Task: estimate the ωB97M-V/C-PCM//B3LYP-D4 result for neutral aqueous hydrolysis of Si(OH)2F–OSiH3 (a cluster mimicking SiO2) at the Si–O bond (model with 4 extra explicit waters, reacting associatively in pure water) (remark: this method missed its lab check; in ωB97M-V/SMD it lies below a neighboring minimum, so is no barrier from that side).
Answer: TS2 free energy referenced to the free reactants (H-transfer step, T = 25 °C) 46.1 kJ mol⁻¹

Task: estimate the binary-encounter-Bethe (BEB) theory on G0W0 levels//ωB97X-D3(BJ) result for gaseous H2S2 (name: disulfane) (remark: this method missed its lab check).
Answer: maximum of the total ionization cross section σ_ion(E) for electron collisions 8.52 Å²

Q: What does RPBE on r2SCAN geometries give for Nb in solid solution in B2Zr (P6/mmm, No. 191) (rich limits from the elemental reference phases or the onset of spontaneous vacancy formation, neglecting secondary compound phases) (remark: not checked against measurements; may not be converged with the cell's size; this route is in doubt)?
A: The Zr-rich equilibrium activation enthalpy of interstitial diffusion, with its most stable site as the zero of energy is 13.36 eV and the B-rich equilibrium activation enthalpy of interstitial diffusion, with its most stable site as the zero of energy is 16.35 eV.

Task: estimate the r2SCAN+rVV10 with HSE06 band edges result for interstitial Ru in ordered GeSe0.25S0.75 (P-1, No. 2) (atomically ordered alloy) (remark: a lower state may be missing; a charge may not be stable).
Answer: zero-phonon line (ZPL) for hole capture at q = -1 0.83 eV and reorganisation energy λ for hole capture by a centre of charge -1 0.51 eV

Task: estimate the rev-vdW-DF2 result for solid Pt(C8H11O2)2 (C8H11O2 has SMILES CC(=O)C1=C([O-])CCCC1) (molecular crystal, space group Pbca, 4 formula units per primitive cell, hypothetical packing copied from the Pd analogue).
Answer: calculated density 2.138 g/cm3, smallest lattice constant 6.664 angstrom, second largest of the lattice parameters a, b and c 13.830 angstrom and longest unit-cell edge 15.956 angstrom

Q: What does rev-vdW-DF2 give for an ordered monolayer of the phosphonic acid C10H6F17O3P (R-PO(OH)2 → RPO3H* + ½ H2, R = 1H,1H,2H,2H-perfluorodecyl) on clean aluminum (111) surface (grafting density 3.63 molecules/nm², 1 per simulation cell) (remark: not checked against measurements)?
A: The substrate work function before coating is 4.30 eV.

Task: estimate the harmonic transition-state theory on optB88-vdW//rev-vdW-DF2 result for *CH3OH → *CH3O + *H over Rh(100) (remark: the same calculation in rev-vdW-DF2 missed its lab check on barriers).
Answer: log10(k_1/s⁻¹), forward step, T = 200 °C 8.8, log10(k_1/s⁻¹), forward step, T = 300 °C 9.5, log10(k_1/s⁻¹), forward step, T = 400 °C 9.9, log10 of the reverse reaction rate per site in s⁻¹ at unit coverages and 300 °C 5.9 and log10 of the reaction probability per gas-surface collision at 300 °C -0.6

Task: estimate the harmonic transition-state theory on r2SCAN+rVV10//rev-vdW-DF2 result for the reaction SiH3Cl* → SiH3* + Cl* on Ni/Si-terminated NiSi(111) precovered with 2.6 PF3 per nm² (1.16 nm² cell) (remark: the same calculation in rev-vdW-DF2 missed its lab check on clean surfaces' barriers).
Answer: log10 of the reverse reaction rate per site in s⁻¹ at unit coverages and 300 °C -6.9

Q: What does r²SCAN give for a Zn atom (bonded to 3 O; 3.00 Å from the defect) at interstitial H (charge +1; as a hydroxyl; nearest metals Ga at 2.4 Å, Ga at 2.4 Å, Ga at 2.4 Å, Ga at 2.5 Å and Ga at 2.9 Å) in amorphous gallium zinc oxide with an atomic Ga:Zn ratio of 5:1 (remark: not checked against measurements; a learned potential made the glass; without the cell's charged background, about 0.2 eV higher per unit of positive charge; with the core hole its sign may differ)?
A: The initial-state Zn 1s core-level binding energy shift relative to the Zn average in the defect-free film is 0.61 eV and the initial-state Zn 1s core-level binding energy shift relative to the same atom in the defect-free structure is 0.14 eV.

Task: estimate the r2SCAN ΔSCF on r2SCAN+rVV10 geometries result for a C atom (bonded to F, and to N and 2 Ti of the surface) of intact adsorbed CF on clean TiN(100) surface (θ = 0.86 nm⁻²) (remark: not checked against measurements; at best metastable, as a reacted form is lower).
Answer: E_B(C 1s) + Φ(adsorbate-free surface) − E_B(C 1s of C bonded to 4 H in gas-phase CH4) -3.17 eV, C 1s binding-energy shift excluding final-state relaxation, with the pre-adsorption surface work function added (reference: C bonded to 4 H in gas-phase CH4) 1.63 eV and final-state (FS) term of the C 1s CLS (ref. C bound to 4 H in CH4 gas, adsorbate-free surface WF added) -4.80 eV

Q: What does r2SCAN with HSE06 band edges give for Ir on Zn's site in zinc-blende ZnSe (F-43m) (in the growth that favours it most, with chemical potentials relative to the elements of 0 eV for Ir and -1.08 eV for Zn) (remark: the defect may not keep this charge in a larger cell; an unsure finite-size correction; not checked against measurements)?
A: The formation energy (charge +3, Fermi level at VBM) is 1.64 eV.

Q: What does rev-vdW-DF2 give for the band of the antisymmetric Hf-O stretch of OH bonded to two Hf (one mode per cell) at the reacting site after the step O-H* + O-MoO2Cl* → (O)2MoO2* + HCl (earlier: MoO2Cl2 binds at O-H and loses Cl as HCl) on hydroxylated monoclinic HfO2(001), with 7.6 bridging OH per nm² (1.1 nm² cell) (remark: not checked against measurements; the product may have lower forms; less sure, as it couples to atoms that were held)?
A: The surface-normal component of the infrared intensity per cell is 0.7 km/mol.